DFT results

C₂H₄ precursor or reactant on a dried a-SiO₂ film surface with strained, exposed Si and 1.4 free OH/nm², coverage 0.69 per nm², intact / RPBE-D3//r2SCAN+rVV10 (remark: the same calculation in r2SCAN+rVV10 missed its lab check; one small patch, and a learned potential made the glass; the surface is metastable, as it has a lower form; at best metastable, as a reacted form is lower in r2SCAN+rVV10) / adsorption energy (negative if bound) -0.40 eV
the reaction CFO* → CF* + O* on Mo(110) / harmonic transition-state theory on r2SCAN+rVV10//rev-vdW-DF2 (remark: the same calculation in rev-vdW-DF2 missed its lab check on barriers) / log10(k_f/s⁻¹) at 200 °C 9.0 / log10(k_f/s⁻¹) at 300 °C 9.7 / log10(k_f/s⁻¹) at 400 °C 10.2 / log10 of the reverse rate constant in s⁻¹ at 300 °C, per site at unit coverages -4.5